Simulation summary

Compound & Case & Functional & Remark & ¹⁷O quadrupole coupling C_Q (eQV_zz/h) [MHz] \\
\hline
a-InGaZnO4 (cooling rate 270 K/ps) & O atom (bonded to 1 In, 1 Ga and 1 Zn; 2.25 Å from the defect) at interstitial H (charge +1; as a hydroxyl; nearest metals In at 2.5 Å, Zn at 2.5 Å, Zn at 2.7 Å, Zn at 2.7 Å and In at 2.7 Å) & HSE06 on r²SCAN geometries & such values missed their lab check; a learned potential made the glass & 5.03 \\